zinc-blende gallium(III) arsenide, Zn at the Ga position paired with an As vacancy, charge 0, atom: As with 1 Zn at 2.38 Å and 3 Ga at 2.43 to 2.45 Å, 2.4 Å from the defect by DFT-r2SCAN (remark: the vacancy's electrons may be shared out unevenly) => ground-state Bader charge of As -0.69 e, As Bader charge variation ΔQ with respect to the perfect lattice -0.02 e
clean monoclinic ZrO₂(1̄11) slab, As atom (bonded to 3 H, and to Zr of the surface) of intact adsorbed AsH3, coverage 0.75 × 10¹⁴ cm⁻² by r2SCAN on r2SCAN+rVV10 geometries => Bader charge on As in the ground state 0.70 e, Bader charge on As in the core-hole state, including the charge of the hole 0.56 e, screening electrons gained by the adsorbate with the core hole (Bader count, which overstates charge transfer) 0.16
clean In₀.₅Ga₀.₅As(110), surface As atom (bonded to 2 Ga and In, and to Hf of the adsorbate; 0.5 Å below the adsorbate-free surface's top heavy atom) beside intact adsorbed HfCl4, coverage 0.69 × 10¹⁴ cm⁻² by r2SCAN on r2SCAN+rVV10 geometries (remark: the alloy is an ordered stand-in) => Bader charge on As in the ground state -0.92 e, Bader charge on As in the core-hole state, including the charge of the hole -0.90 e